Simulation summary

Calculations on an O atom (bonded to 2 In and 1 Zn; 3.02 Å from the defect) at an O vacancy holding one H (charge -1; as H on metal; the missing O was bonded to 1 In, 1 Ga and 2 Zn; nearest metals Ga at 1.9 Å, Zn at 2.0 Å, In at 2.2 Å, Zn at 2.7 Å and Ga at 3.5 Å) in InGaZnO4 in a low-density amorphous state at 5.53 g/cm³ with HSE06 on r2SCAN geometries (remark: such values missed their lab check; a learned potential made the glass; it may ionize in a larger cell; metals trap two of the electrons, and in HSE06 such forms are almost never as stable as charge +1) yield a ¹⁷O quadrupole coupling constant (C_Q) of 4.73 MHz.